Simulation summary

DFT (PBEsol) gives Ag2Sc2CdInAl2 [Cmmm] a theoretical Eg of 0.00 eV.

r2SCAN meta-GGA predicts that IrIn2 [Fm-3m] has a bulk modulus K of 120 GPa.

DFT-LDA gives Al at the Zn position (Al(Zn)) (site 1 of 3) in MgZn3S4 [Cm] (sublattice concentration 1/12) (remark: doubtful: it includes the strain energy of another functional's geometry) an energy of substitution of 0.97 eV.

HSE06 hybrid DFT gives a neutral missing Pt atom (V(Pt)) (site 3 of 4) in Ta2Pt9Ag [P4/mmm] (24 atoms per supercell, pure elements as reference) (remark: doubtful: it includes the strain energy of another functional's geometry) an energy of formation of 2.22 eV.

HSE12+SOC gives MgLaZn2In (100) [I-4m2] (t_film = 6.6 Å) (remark: doubtful) an average DOS within approximately ±0.2 eV of the Fermi level of 0.584 states/eV per atom.

r2SCAN meta-GGA gives Pt5Ni4 (001) [C2/m] (t_film = 15.1 Å) a total magnetic moment per atom of 0.59 μ_B/atom.

DFT (PBEsol) predicts that FeCo3Ni8 [P-31m] has a total magnetic moment per atom of 1.05 μ_B/atom.

AM05 predicts that Sr2CaAg6 (10-10) [P6/mmm] (t_film = 14.1 Å) (remark: doubtful: it includes the strain energy of another functional's geometry) has an E_surf of 0.85 J/m^2.

r2SCAN meta-GGA gives P at the B position (P(B)) in Mn2B [I4/mcm] (sublattice concentration 1/8) an energy of substitution of 0.66 eV.

GW (G₀W₀@r2SCAN) gives BaCaPb (001) [P4/nmm] (t_film = 8.4 Å) a theoretical minimum direct band gap of 0.794 eV.

r2SCAN+D3(BJ)-ATM gives a neutral Al interstitial in YAlSn2 [P4/mmm] (32-atom cell) an average DOS within approximately ±0.4 eV of the Fermi level of 0.392 states/eV per atom.

r2SCAN+SOC gives In at the Si position (In(Si)) in La3CuAl3Si2 [P31m] (sublattice concentration 1/6) (remark: doubtful: it includes the strain energy of another functional's geometry) an energy of substitution of 0.51 eV.

DFT-LDA gives BaSi2 [P6/mmm] an average DOS within approximately ±0.4 eV of the Fermi level of 0.550 states/eV per atom.

MS-B86bl predicts that Na4TlI5 (010) [Immm] (t_film = 9.9 Å) (remark: doubtful: it includes the strain energy of another functional's geometry) has an E_surf of 0.04 J/m^2.

HSE06 hybrid DFT gives Bi at the Pb position (Bi(Pb)) in NaAuPbTe2 [P-1] (sublattice concentration 1/6) a theoretical largest energy gap near the Fermi level of 1.202 eV and a theoretical E_gap (HOMO-LUMO) of 0.000 eV.

DFT (PBEsol) predicts that La2PtPdAs2 [P-6m2] has a theoretical Eg of 0.00 eV.

rev-vdW-DF2 predicts that Sn3Si5C3Ge5 [Pm] has an average DOS within approximately ±0.4 eV of the Fermi level of 0.082 states/eV per atom.

HSE06 hybrid DFT predicts that a neutral O interstitial in CaMgIn [I4/mmm] (30-atom cell) has an average DOS within approximately ±0.4 eV of the Fermi level of 0.526 states/eV per atom.

PET-OMat-S (machine-learned potential) gives CrRu5Al4 [P4/mmm] an E_f of -0.51 eV per atom.

DFT (PBEsol) predicts that the (100) surface of BaPd2InGe [P4/nmm] (9.0 Å film) has an electron work function of 3.40 eV.

HSE06 hybrid DFT predicts that TaCo [P63/mmc] has a theoretical Eg of 0.00 eV.

r2SCAN meta-GGA predicts that MgZn6S6Se [R3m] has a cell parameter a of 3.864 Å and a cell parameter along the c axis of 66.38 Å.

DFT-LDA gives YPdZn4 [F-43m] an average DOS within approximately ±0.4 eV of the Fermi level of 0.549 states/eV per atom.

r2SCAN meta-GGA predicts that the neutral H interstitial (H(i)) in InGa2P3 [P-4m2] (24-atom simulation cell) (remark: doubtful: a missing or small moment may come from starting with too little spin, or none) has a theoretical largest energy gap near the Fermi level of 0.853 eV.

HSE06 hybrid DFT predicts that a neutral Mo-on-Se antisite defect (Mo(Se)) (site 7 of 8) in Ta2WMoSe8 [P1] (24-atom simulation cell) has an average DOS within approximately ±0.4 eV of the Fermi level of 0.235 states/eV per atom.

HSE06 hybrid DFT gives CaPt2Ga2 [P4/nmm] an average DOS within approximately ±0.4 eV of the Fermi level of 0.353 states/eV per atom.

r2SCAN meta-GGA predicts that a (110) film of Ba3Ca (about 14 Å thick) has an electron work function of 2.45 eV.

HSE12s gives CaY4Rh5 (110) [P4/mmm] (t_film = 7.2 Å) a theoretical Eg of 0.00 eV.

DFT (PBEsol) predicts that Be at the Pt position (Be(Pt)) in pyrite-type PtN2 (sublattice concentration 1/8) has an energy of substitution of 0.49 eV.

HSE06 hybrid DFT gives a neutral missing Rh atom (V(Rh)) in Rh2ZnIn5 [P42/m] (32-atom simulation cell) an average DOS within approximately ±0.4 eV of the Fermi level of 0.229 states/eV per atom.

HSE06 hybrid DFT predicts that MgZnSe2 (010) [Pmc21] (t_film = 14.2 Å) has an electron affinity of 3.41 eV.

r2SCAN meta-GGA gives Sr2Ca2SbBiO [I4mm] a theoretical Eg of 1.17 eV.